Computed values

Formula & Symmetry & System & Functional & Remark & Result \\
\hline
Sc$_{3}$RhAl$_{3}$Si$_{2}$(10-10) surface & P-62m & 5.7 Å film & vdW-DF-cx & - & workfunction 3.2 eV \\
Pb$_{3}$Sn$_{3}$S$_{2}$Se$_{4}$(10-10) surface & P-3m1 & 10.9 Å film & r²SCAN+rVV10 & - & E$_{vac}$ − E$_{VBM}$ 4.7 eV \\
Cu$_{2}$HgGeSSe$_{3}$ & Cm & platinum substituting for copper (PtCu), 1 in 8 & DFT (r2SCAN) & - & a 8.081 angstrom; b-axis length 8.087 angstrom; c 6.837 angstrom; average distance from the dopant site to its 4 nearest neighbors 2.471 angstrom; relative change in volume per atom 0.773 % \\
Au5Cu2Ni2 & Imm2 & - & DFT (r2SCAN) & - & calculated band gap 0.0 eV \\
Pb$_{4}$SnSe$_{2}$Te$_{3}$(100) surface & I4mm & 6.7 Å film & DFT (r2SCAN) & - & surface energy σ 0.4 J/m² \\
FePtNi$_{6}$ & P-6m2 & - & DFT-PBEsol & - & V/N 11 Å³ per atom \\
alpha-cristobalite germanium(IV) oxide & P4$_{1}$2$_{1}$2 & silver substituting for germanium (AgGe), 1 in 8 & DFT (r2SCAN) & - & substitution energy 8.1 eV \\
Sc$_{2}$CS & R-3m & - & v2-sregTM & - & density of states within about 0.4 eV of the Fermi energy 0.068 states/eV per atom \\
In$_{3}$Ga$_{2}$Al$_{2}$As$_{7}$ & P1 & neutral interstitial gallium (Ga$_{\mathrm{i}}$), 28-atom cell, from the pure elements & r²SCAN+rVV10 & doubtful & formation enthalpy 3.0 eV \\
Ni$_{6}$SiS$_{2}$ & I4mm & gallium substituting for silicon (GaSi), 1 in 4 & DFT (r2SCAN) & - & substitution energy 0.4 eV \\
BaSrPt & P3m1 & neutral vacant strontium site (VSr), 27-atom cell & DFT-PBEsol & - & density of states within about 0.4 eV of the Fermi energy 0.511 states/eV per atom \\
Cu$_{2}$C$_{3}$S$_{3}$ & P-1 & ruthenium substituting for copper (RuCu) (site 1 of 3), 1 in 8 & PBEsol+DMFT & - & highest long-lived on-site d-electron moment in the paramagnetic (PM) phase 1.120 Bohr magnetons; highest instantaneous on-site magnetic moment of the d electrons 1.697 Bohr magnetons \\
dinickel silicide(10-10) surface & P-62m & 22.1 Å film & r²SCAN+rVV10 & - & density of states within about 0.2 eV of the Fermi energy 0.417 states/eV per atom \\
ZrCoSi(010) surface & Pnma & 7.6 Å film & SG4 & - & calculated band gap 0.0 eV \\
SrRh$_{2}$SiGe(110) surface & P4/nmm & 6.3 Å film & DFT (r2SCAN) & - & calculated band gap 0.0 eV \\
Ru$_{6}$RhAl$_{7}$ & P4/mmm & manganese substituting for ruthenium (MnRu) (site 3 of 3), 16.7% Mn & DFT-PBEsol & - & density of states within about 0.4 eV of the Fermi energy 0.676 states/eV per atom; spin polarization around the Fermi energy -11.27 %; net spin magnetization integrated over the cell 2.155 Bohr magnetons; largest on-site spin moment 2.216 Bohr magnetons \\